Computed values

At the DFT-HSE06 level, Sr6SbP5 (space group P31m) shows a calculated minimum vertical band gap of 1.716 eV.
At the vdW-DF2 level, Nb2ZrSe4Te2 (space group P-3m1) shows an E_f of -0.81 eV atom⁻¹.
At the rev-vdW-DF2 level, elemental sulfur (space group C2/c) shows an orientationally averaged effective hole mass (harmonic average) of 1.902 mₑ.
At the DFT-r2SCAN level, MgTcF6 (space group R-3) (at 10 GPa) shows an a of 4.637 Å, a c-axis lattice parameter of 13.60 Å, a ρ_calc of 4.649 g/cm3, an avg. NN distance r_NN of 1.921 Å, a distance from technetium to the closest atom in its first coordination shell of 1.920 Å and a maximum first-shell Tc–neighbour separation r_max of 1.920 Å.
According to DFT-HSE06, La2LuSn2 (space group Immm) has a bulk modulus K of 58 GPa.
At the DFT-r2SCAN level, CaMgPd2Si2 (space group P-3m1) (+1% uniaxial strain along [11-20], other dimensions held) shows an avg. NN distance r_NN of 2.628 Å, a distance from magnesium to the closest atom in its first coordination shell of 2.738 Å and a maximum first-shell Mg–neighbour separation r_max of 2.862 Å.
According to SevenNet-0 (machine-learned potential), AuTaCl6 (space group R-3) has a V/N of 27.5 A^3/atom.
According to r2SCAN+D3(BJ), C6H7N3OS (space group P21/c) has a calculated minimum vertical band gap of 2.574 eV.